Computed values

| crystal | case | method | remark | result |
|---|---|---|---|---|
| pre-reactive complex for the protonolysis reaction Ta(CH3)3Cl2 + CH3OH → Ta(CH3O)(CH3)2Cl2 + CH4 in the gas phase | spin multiplicity 1 | PW6B95-D3(BJ)//ωB97X-D3(BJ) | not checked against measurements | 298 K enthalpy referenced to the isolated reactants -29.2 kJ/mol |
| amorphous La2O3/amorphous HfO2 heterostructure | O atom (bonded to 4 La at 2.27 to 2.55 Å; 4.4 Å from the defect's centre; 5.0 Å into the amorphous La2O3 from the interface) at an O vacancy (charge 0; 3.5 Å into the amorphous La2O3 from the interface) in a stack | HSE06 ΔSCF | atoms' shifts narrowly missed their lab check; one small model of the interface; includes a wider rearrangement of the stack; atoms move off their sites; the atoms were relaxed in a higher electronic state | O 1s XPS peak shift toward higher binding energy from the average position inside the amorphous La2O3 before the defect is introduced -0.31 eV |